First-principles data

ordered Ba<sub>0.25</sub>Sr<sub>0.75</sub>NiF<sub>4</sub> in Cm / PBE+U / cell parameter a 18.47 Å / b-axis lattice constant 4.063 Å / lattice constant c 11.47 Å / lattice parameter β (conventional cell) 127.2 degrees
NaMnP in P4/nmm / AM05 / magnetic moment 0.45 Bohr magnetons per atom